{"formula": "ordered Al0.5InGa0.5NAs", "sg": "P2, monoclinic", "case": "[010] axis strained uniaxially by +1.6%", "xc": "MACE-MPA-0 (machine-learned potential)", "energy difference ΔE with respect to the unstrained lattice [meV/atom]": 0.853, "stress along the uniaxial loading direction (positive for tension) [GPa]": 0.913}
{"formula": "ordered Hf0.25Ti0.75N", "sg": "R-3m, rhombohedral", "case": "[0001] axis strained uniaxially by +2%", "xc": "PET-MAD-S 1.6 (machine-learned potential)", "energy difference ΔE with respect to the unstrained lattice [meV/atom]": 3.679, "stress along the uniaxial loading direction (positive for tension) [GPa]": 5.869}
{"formula": "1T-HfSe2", "sg": "P-3m1, trigonal", "case": "applied [11-20]–[0001] shear of +3%", "xc": "r2SCAN+rVV10", "energy difference ΔE with respect to the unstrained lattice [meV/atom]": 0.789, "tangential stress [GPa]": 0.338}
{"formula": "TiMo", "sg": "Cmmm, orthorhombic", "case": "applied [100]–[010] shear of +1.2%", "xc": "PET-MAD-S 1.6 (machine-learned potential)", "energy difference ΔE with respect to the unstrained lattice [meV/atom]": 0.387, "tangential stress [GPa]": 0.645}
{"formula": "Sr2N", "sg": "R-3m, rhombohedral", "case": "[0001] axis strained uniaxially by +1%", "xc": "PET-OMAD-S (machine-learned potential)", "energy difference ΔE with respect to the unstrained lattice [meV/atom]": 0.163, "stress along the uniaxial loading direction (positive for tension) [GPa]": 0.172}
{"formula": "monoclinic BaBiO3", "sg": "C2/m, monoclinic", "case": "+1.2% (010) biaxial strain", "xc": "MACE-MPA-0 (machine-learned potential)", "energy difference ΔE with respect to the unstrained lattice [meV/atom]": 2.992, "average in-plane stress (tensile positive) [GPa]": 2.289}
{"formula": "NiZnSn2", "sg": "P-3m1, trigonal", "case": "(11-20) plane strained biaxially by -1.5%, remaining dimensions unchanged", "xc": "PET-OMat-S (machine-learned potential)", "energy difference ΔE with respect to the unstrained lattice [meV/atom]": 5.102, "average in-plane stress (tensile positive) [GPa]": -2.861}
{"formula": "SrMn2As2", "sg": "P-3m1, trigonal", "case": "+1% (0001) biaxial strain", "xc": "PET-OMat-S (machine-learned potential)", "remark": "not the ground state", "energy difference ΔE with respect to the unstrained lattice [meV/atom]": 0.876, "average in-plane stress (tensile positive) [GPa]": 0.670}
{"formula": "B20 RuGe", "sg": "P213", "case": "-0.75% biaxial strain in the (001) plane", "xc": "PBEsol", "energy difference ΔE with respect to the unstrained lattice [meV/atom]": 1.259, "average in-plane stress (tensile positive) [GPa]": -1.907}
{"formula": "LaRu3As2", "sg": "P6/mmm, hexagonal", "case": "+1.6% (0001) biaxial strain", "xc": "PBEsol", "remark": "doubtful", "energy difference ΔE with respect to the unstrained lattice [meV/atom]": 6.325}
{"formula": "Ni", "sg": "Fm-3m", "case": "+1.5% biaxial strain in the (111) plane", "xc": "MEAM (force field)", "energy difference ΔE with respect to the unstrained lattice [meV/atom]": 5.812, "average in-plane stress (tensile positive) [GPa]": 5.457}
{"formula": "CSi2N4", "sg": "P2_1/m, monoclinic", "case": "[010] axis strained uniaxially by +2%", "xc": "MACE-MPA-0 (machine-learned potential)", "energy difference ΔE with respect to the unstrained lattice [meV/atom]": 4.351, "stress along the uniaxial loading direction (positive for tension) [GPa]": 7.450}
{"formula": "alpha-quartz SiO2", "case": "+2.4% (0001) biaxial strain", "xc": "non-SCC DFTB (tight binding)", "energy difference ΔE with respect to the unstrained lattice [meV/atom]": 3.206, "average in-plane stress (tensile positive) [GPa]": 1.658}
{"formula": "rhombohedral BaTiO3", "sg": "R3m, rhombohedral", "case": "-1.5% (0001) biaxial strain", "xc": "PBE", "energy difference ΔE with respect to the unstrained lattice [meV/atom]": 5.537, "average in-plane stress (tensile positive) [GPa]": -4.477}
{"formula": "Y2Sc2InN5", "sg": "R3m, rhombohedral", "case": "+1% (0001) biaxial strain", "xc": "PET-OMat-S+D3(BJ) (machine-learned potential)", "energy difference ΔE with respect to the unstrained lattice [meV/atom]": 3.155, "average in-plane stress (tensile positive) [GPa]": 3.880}
{"formula": "wurtzite GaN", "sg": "P63mc", "case": "+3.6% biaxial strain in the (11-20) plane, other dimensions held", "xc": "Tersoff (force field)", "energy difference ΔE with respect to the unstrained lattice [meV/atom]": 40.98, "average in-plane stress (tensile positive) [GPa]": 14.82}